DFT results

compound	case	functional	remark	result
gaseous GaMe2(dmae)	name: (2-dimethylaminoethoxo)dimethylgallium	ωB97M-V//ωB97X-D3(BJ)	-	O 2p share of the orbital emptied by vertical ionization 52 %; C 2p share of the orbital emptied by vertical ionization 31 %; H 1s share of the orbital emptied by vertical ionization 9 %; root-mean-square radius of the orbital emptied by vertical ionization 2.0 Å
gas-phase dissociation SiH(vinyl)⁻ → SiH⁻ + C2H3	-	ωB97M-V//ωB97X-D3(BJ)	not checked against measurements	dissociation energy at 0 K 3.42 eV
SiHI$_2$ adsorbed on the Mo-precovered (19.4 nm⁻²), Si-terminated (112) surface of tetragonal MoSi$_2$	surface cell area 1.24 nm²	r2SCAN+rVV10//rev-vdW-DF2	the same calculation in rev-vdW-DF2 missed its lab check on clean surfaces; an adsorbed state may be short-lived	formation energy (against HI(g), SiH4(g) and H2(g)) -5.05 eV
bare monoclinic HfO$_2$(001) substrate	ordered monolayer of the thiol C11H24OS (R-SH → RS* + H*, R = 11-hydroxyundecyl, H* on a surface anion), coverage 3.79 molecules nm⁻², 1 per surface cell	rev-vdW-DF2	this kind of calculation missed its lab check; such changes were mostly too negative	change in work function on coating (the step in the vacuum level, with no band bending) -1.00 eV
gaseous tetrakis(isocyanato)silane (Si(NCO)4)	N atom (bonded to C and Si; one of 4 alike), single molecule in vacuum	r2SCAN+rVV10	-	bond length N-C 1.20 Å; bond length N-Si 1.68 Å
bare Mo(110) slab	MoO2Cl2 adsorbed on a full inhibitor layer of isopropanol (bound by iPrOH → C3H7O* + ½ H2; 3.9 per nm²), less one molecule per cell,, 1.54 nm² supercell, gas pressure 10 Pa	transition-state theory on r2SCAN+rVV10	not checked against measurements; the inhibitors move aside, over an unknown barrier; with estimated vibrations	log10 of the equilibrium fractional coverage by the intact molecule, ignoring reactions (400 °C) 0.0
4H-SiC (P63mc) with Sb on 0.781% of the Si sites (3.8×10²⁰ cm⁻³)	periodic array of neutral dopants, site beside 4 C (hexagonal), at the undoped r2SCAN lattice, site symmetry 3m, no spin-orbit coupling	r²SCAN	the same calculation in HSE06 missed its lab check; another form is close in energy, and other methods may prefer it	optical effective mass along c (undoped host with as many electrons in rigid bands) 0.450 m_e; optical effective mass perpendicular to c (undoped host with as many electrons in rigid bands) 0.389 m_e
free pair of neutral lithium atoms	lowest potential curve found, separated-atom asymptote set to zero	scalar-relativistic PBE0	not checked against measurements	interaction energy (1.2 Å apart) 3.959 eV; interaction energy (1.3 Å apart) 3.154 eV; interaction energy (1.4 Å apart) 2.436 eV; interaction energy (1.5 Å apart) 1.814 eV; interaction energy (1.6 Å apart) 1.275 eV; interaction energy (1.8 Å apart) 0.421 eV
gas-phase ion-pair formation e⁻ + MoCp(OH) → Mo(OH)⁺ + Cp⁻ + e⁻	-	ωB97M-V//ωB97X-D3(BJ)	not checked against measurements	thermochemical threshold energy at 0 K 9.71 eV
pair of neutral H and Nb atoms in vacuum	interaction energy as a fraction of the bare internuclear repulsion, lowest state identified	scalar-relativistic r2SCAN	not checked against measurements	screening function (0.25 Å apart) 0.230; screening function (0.3 Å apart) 0.191; screening function (0.35 Å apart) 0.161; screening function (0.4 Å apart) 0.136; screening function (0.45 Å apart) 0.114; screening function (0.5 Å apart) 0.0946
TiBr$_2$/C49-TiSi$_2$(021) (Si-terminated, a < c < b)	-	rev-vdW-DF2	-	shortest bond from adsorbate Ti to surface Si 2.49 Å; shortest bond from adsorbate Ti to surface Ti 3.06 Å; shortest bond from adsorbate Br to surface Ti 2.89 Å; longest Ti-Br bond length within the adsorbate 2.57 Å
a-InGaZnO (In:Ga:Zn = 2:2:1)	Zn atom (bonded to 4 O; 2.95 Å from the defect) at interstitial H (charge -1; as H on metal; nearest metals In at 1.9 Å, In at 2.0 Å, In at 2.2 Å, Zn at 2.9 Å and Ga at 3.2 Å)	HSE06 on r2SCAN geometries	such values missed their lab check; a learned potential made the glass; usually not the lowest form at this charge	quadrupole coupling C_Q of ⁶⁷Zn -14.9 MHz